DFT results

Within r2SCAN+rVV10, Fe3OHCl5 (Cm) is found to have a calculated minimum direct energy gap of 1.01 eV. Cu2MgCaAs2 (P21/m) was studied in DFT (r2SCAN), where its formation energy from the elements equals -0.68 eV per atom.